First-principles data

compound & case & theory & remark & result \\
\hline
Si on Ga's site with added H near the interface of Si3N4 on the polar faces of Al0.25Ga0.75N & interface 1: metal-face Al$_{0.25}$Ga$_{0.75}$N(0001)/Si$_{3}$N$_{4}$, 3.2 Å into Al$_{0.25}$Ga$_{0.75}$N & hybrid DFT (HSE06) & one site in one model; not checked against measurements & hydrogen binding energy (positive when bound, relative to the free atom) for a charge-conserving reaction at q = 0 1.64 eV; E$_{bind}$(H) (isolated-atom reference, exothermic positive, E$_{F}$ = E$_{CBM}$ of Al$_{0.25}$Ga$_{0.75}$N) 1.64 eV \\
B on Si's site with added H near the interface of pseudomorphic Si0.75Ge0.25 on Si(001) & 0.7 Å into the Si0.75Ge0.25 from interface 1 & hybrid DFT (HSE06) & one site in one model; not checked against measurements & E$_{bind}$(H) (relative to the isolated atom, ε$_{F}$ at the VBM of Si$_{0.75}$Ge$_{0.25}$, positive if exothermic) 2.04 eV; hydrogen binding energy referenced to the isolated atom (Fermi energy at the center of the Si$_{0.75}$Ge$_{0.25}$ bandgap, positive if favorable) 1.59 eV; E$_{bind}$(H) (isolated-atom reference, exothermic positive, E$_{F}$ = E$_{CBM}$ of Si$_{0.75}$Ge$_{0.25}$) 1.13 eV \\
C on Si's site with added H near the interface of SiO2 on the polar faces of 4H-SiC & 3.8 Å into the 4H-SiC from interface 2, the C face, (000-1), of 4H-SiC against SiO2 & HISS & one site in one model; its depth differs with its charge; the passivant doesn't stay bonded at the defect; not checked against measurements & hydrogen binding energy (positive when bound, relative to the free atom) for a charge-conserving reaction at q = +1 3.65 eV \\
N_O with added H near the a-Al$_{2}$O$_{3}$/a-InGa$_{3}$Zn$_{2}$O$_{8}$ interface & 2.5 Å into the a-InGa$_{3}$Zn$_{2}$O$_{8}$ from interface 1 & HISS & one site in one model; includes a wider rearrangement of the stack; an unsure charge correction; the passivant doesn't stay bonded at the defect; not checked against measurements & hydrogen binding energy (positive when bound, relative to the free atom) for a charge-conserving reaction at q = +5 3.75 eV; hydrogen binding energy (positive when bound, relative to the free atom) for a charge-conserving reaction at q = +4 4.26 eV; hydrogen binding energy (positive when bound, relative to the free atom) for a charge-conserving reaction at q = +3 4.37 eV; hydrogen binding energy (positive when bound, relative to the free atom) for a charge-conserving reaction at q = +2 3.66 eV; dissociation energy for release of a free H atom, E$_{F}$ = E$_{VBM}$ of a-InGa$_{3}$Zn$_{2}$O$_{8}$ 6.53 eV; binding energy of H relative to a free H atom (positive if bound), Fermi level at midgap of amorphous InGa$_{3}$Zn$_{2}$O$_{8}$ 4.62 eV \\
N_Si–H near the SiO$_{2}$-on-Si(001) interface, model 2 & 0.8 Å into the a-SiO$_{2}$ from interface 1 & HISS & one site in one model; includes a wider rearrangement of the stack; not checked against measurements & hydrogen binding energy (positive when bound, relative to the free atom) for a charge-conserving reaction at q = -1 1.33 eV \\
near-interface Ga dangling bond (three N neighbours) with an extra H, SiO$_{2}$ on polar-face GaN & at a depth of 0.6 Å in GaN, measured from interface 1 between its Ga face (0001) and SiO$_{2}$ & HISS & one site in one model; a lower structure may be missing; a form with H as a separate proton is probably lower; not checked against measurements & hydrogen binding energy (positive when bound, relative to the free atom) for a charge-conserving reaction at q = 0 3.42 eV; E$_{bind}$(H) (relative to the isolated atom, ε$_{F}$ at the VBM of GaN, positive if exothermic) 0.01 eV \\